DFT (r2SCAN) gives the (112̄0) surface plane of LaNiAs in P6₃/mmc, #194 (without spin polarization) a work function φ of 3.38 eV.
DFT (r2SCAN) predicts that Ni₁₃Pt₂ in P1̄, #2 has a magnetic moment per atom of 0.70 μ_B/atom.
r2SCAN+U+rVV10 gives NiTeO3 in Pnma a volume of 11.6 Å^3/atom.
the study of adsorption in HSE06+D4 (starting from r2SCAN+rVV10's structures) predicts that the (102) surface plane of AgMg₂GaTe₄ in I4̄2m, #121 has an energy change on oxygen adsorption using the HSE06 hybrid functional with Grimme's D4 dispersion of 0.91 eV, an energy change on sulfur adsorption using the HSE06 hybrid functional with Grimme's D4 dispersion of 0.02 eV and a HSE06+D4 adsorption energy difference (O minus S) of 0.887 eV.
the study of doping limits (r2SCAN, against HSE06's band edges) predicts that Ag₂HgGeTe₄ in I4̄, #82 has a CBM energy minus n-type Fermi-level pinning energy of -0.02 eV, a p-type Fermi-level pinning energy above the valence-band maximum of -0.01 eV and a minimum of the electron and hole doping limits of -0.02 eV.
r2SCAN+D4 predicts that the (01-12) surface of rhombohedral Sb in R-3m has a specific surface energy of 0.40 J/m^2.
DFT (r2SCAN) predicts that double perovskite Sr₂YSbO₆ has a formation energy of -2.94 eV/atom.
the study of a defect (r2SCAN+rVV10, along one configuration coordinate) gives a C-for-N substitution in h-BN a defect emission linewidth (FWHM) at T = 300 K of 0.56 eV and a defect Huang-Rhys factor S of 2.1.
r2SCAN+rVV10 gives La3Pt8Ga3 in Immm a calculated density of 13.32 g/cm^3, a decomposition energy (negative if stable) of 133 meV/atom, an E_coh of 5.97 eV/atom and a density of states at the Fermi energy of 0.50 per eV per atom.
DFT (r2SCAN) gives the (211) surface of C15 CaPd2 in Fd-3m a specific surface energy of 1.27 J/m^2.
DFT (r2SCAN) predicts that ordered Ta₀.₂Nb₀.₈C in Immm, #71 has a volume of 11.2 Å^3/atom.
DFT (r2SCAN) predicts that the (011̄5) surface plane of Cr₃N₂ in R3̄c, #167 has a work function φ of 3.89 eV.